Computed values

Q: What does GGA-PBEsol give for WTiB₂ (Amm2)?
A: The electrical resistivity of a square nanowire 8 nm wide at 300 K is 26.0 uOhm cm.

Q: What does r²SCAN give for zircon-type HfSiO₄?
A: The m_e* is 2.53 mₑ.

Q: What does r²SCAN give for Zn₅Tm (P6/mmm)?
A: The shear modulus of elasticity is 60 GPa and the Young's modulus E is 148 GPa.

Q: What does r²SCAN give for tetragonal BiLaOS₂?
A: The calculated density is 6.16 g/cc and the atomisation energy per atom is 4.93 eV per atom.